DFT results

Formula; Symmetry; Case; Functional; Spin density integrated over the atom's Voronoi cell [electrons]; f-orbital spin population in the atom's PAW sphere [electrons]
monoclinic HfO2; P21/c; La on Hf's site next to Ta on Hf's site, charge -1, spin 1/2, about C1 symmetry, nucleus: La with 7 O at 2.25 to 2.45 Å, part of the defect, 3.35 Å from the atom with the most spin; hybrid DFT (HSE06); 0.002; 0.001